Compound  Space group  Case  Theory  Result
ordered Ge₁.₅Si₁.₅N₄  #166  neutral germanium vacancy defect (4-fold site), simulation box of 28 atoms  PBEsol  average outward breathing displacement of the defect's nearest neighbours 0.163 Å; greatest distance moved by any host atom 0.177 Å
HfZrSi4  Pmma  -  PBE  D(E) averaged from about 0.4 eV below to about 0.4 eV above EF 0.253 states/eV per atom